Formula & Space group & Functional & Result \\
\hline
La2Pd3Ge5 & Ibam & DFT-r2SCAN & nearest-neighbour bond length d(Pd–Ge) 2.48 Å; nearest-neighbour bond length d(La–Ge) 3.13 Å \\
Ba$_{8}$Mn$_{8}$O$_{23}$ & Amm2 & r2SCAN+U & nearest-neighbour bond length d(Mn–O) 1.85 Å; nearest-neighbour bond length d(Ba–O) 2.71 Å \\
AlY$_{4}$Zn & P4/mmm & DFT-r2SCAN & nearest-neighbour bond length d(Y–Zn) 3.09 Å; nearest-neighbour bond length d(Y–Al) 3.14 Å \\
Cl$_{5}$PuRb$_{2}$ & Pnma & r2SCAN+rVV10 & nearest-neighbour bond length d(Pu–Cl) 2.73 Å; nearest-neighbour bond length d(Rb–Cl) 3.23 Å \\
Sr2Ni3PtSn4 & P-4m2 & DFT-r2SCAN & nearest-neighbour bond length d(Ni–Sn) 2.58 Å; nearest-neighbour bond length d(Pt–Sn) 2.63 Å; nearest-neighbour bond length d(Sr–Sn) 3.41 Å \\
SrSO$_{3}$ (strontium sulphite) & Pnma & DFT-r2SCAN & nearest-neighbour bond length d(S–O) 1.53 Å; nearest-neighbour bond length d(Sr–O) 2.62 Å \\
NaCeIrH$_6$ & No. 216 & DFT-r2SCAN & nearest-neighbour bond length d(Ir–H) 1.70 Å; nearest-neighbour bond length d(Ce–H) 2.59 Å; nearest-neighbour bond length d(Na–H) 2.59 Å \\
Ca$_{2}$CuLa$_{2}$O$_{12}$Ti$_{3}$ & P4/mmm & r2SCAN+U & nearest-neighbour bond length d(Ti–O) 1.76 Å; nearest-neighbour bond length d(Cu–O) 1.91 Å; nearest-neighbour bond length d(Ca–O) 2.45 Å; nearest-neighbour bond length d(La–O) 2.54 Å \\
HO$_{3}$ScSr$_{2}$ & P4/nmm & DFT-r2SCAN & nearest-neighbour bond length d(Sc–O) 1.99 Å; nearest-neighbour bond length d(Sr–O) 2.40 Å; nearest-neighbour bond length d(Sc–H) 2.51 Å \\
Ba2Sr3Ca4 & C2/m & DFT-r2SCAN & smallest calcium–calcium separation d$_{min}$ 3.97 Å; nearest-neighbour bond length d(Sr–Ca) 4.03 Å; nearest-neighbour bond length d(Ba–Sr) 4.16 Å \\
La$_{4}$PtRh$_{3}$ & Pmm2 & DFT-r2SCAN & nearest-neighbour bond length d(Rh–Pt) 2.93 Å; nearest-neighbour bond length d(La–Rh) 2.95 Å; nearest-neighbour bond length d(La–Pt) 2.98 Å \\
Bi$_{5}$La$_{4}$Y & I4/m & r2SCAN+rVV10 & nearest-neighbour bond length d(Y–Bi) 3.21 Å; nearest-neighbour bond length d(La–Bi) 3.27 Å \\
Rh$_{2}$ScTa & P4/mmm & DFT-r2SCAN & nearest-neighbour bond length d(Ta–Rh) 2.76 Å; nearest-neighbour bond length d(Sc–Rh) 2.79 Å \\
Ag$_{2}$O$_{2}$Pd & Immm & DFT-r2SCAN & nearest-neighbour bond length d(Pd–O) 2.04 Å; nearest-neighbour bond length d(Ag–O) 2.28 Å \\
In$_{2}$MgO$_{6}$V & P1 & r2SCAN+U & nearest-neighbour bond length d(V–O) 1.80 Å; nearest-neighbour bond length d(Mg–O) 2.02 Å; nearest-neighbour bond length d(In–O) 2.09 Å \\
Co$_{6}$Ti$_{5}$Zn & Immm & DFT-r2SCAN & nearest-neighbour bond length d(Ti–Co) 2.52 Å; nearest-neighbour bond length d(Co–Zn) 2.60 Å \\
GeInSr & P6$_{3}$/mmc & DFT-r2SCAN & nearest-neighbour bond length d(In–Ge) 2.73 Å; nearest-neighbour bond length d(Sr–In) 3.28 Å; nearest-neighbour bond length d(Sr–Ge) 3.30 Å \\
Ge$_{3}$Sc & Cmcm & DFT-r2SCAN & smallest germanium–germanium separation d$_{min}$ 2.50 Å; nearest-neighbour bond length d(Sc–Ge) 2.84 Å \\
Cl$_{6}$H$_{2}$Po & C2/c & r2SCAN+rVV10 & nearest-neighbour bond length d(H–Cl) 1.29 Å; nearest-neighbour bond length d(Po–Cl) 2.45 Å \\
AgAuS & P21/m & r2SCAN+rVV10 & nearest-neighbour bond length d(Au–S) 2.35 Å; nearest-neighbour bond length d(Ag–S) 2.51 Å \\
CoAlF6 & P-1 & r2SCAN+U & nearest-neighbour bond length d(Al–F) 1.79 Å; nearest-neighbour bond length d(Co–F) 1.90 Å \\
Nb$_{2}$O$_{11}$P$_{2}$Sr & R-3m & DFT-r2SCAN & nearest-neighbour bond length d(P–O) 1.50 Å; nearest-neighbour bond length d(Nb–O) 1.88 Å; nearest-neighbour bond length d(Sr–O) 2.73 Å \\
AgAuCuZn & I-4m2 & DFT-r2SCAN & nearest-neighbour bond length d(Ag–Zn) 2.71 Å; nearest-neighbour bond length d(Cu–Ag) 2.71 Å; nearest-neighbour bond length d(Cu–Au) 2.71 Å \\
Pt$_{3}$Zn$_{2}$ & P4/mmm & DFT-r2SCAN & nearest-neighbour bond length d(Pt–Zn) 2.63 Å; smallest platinum–platinum separation d$_{min}$ 2.82 Å \\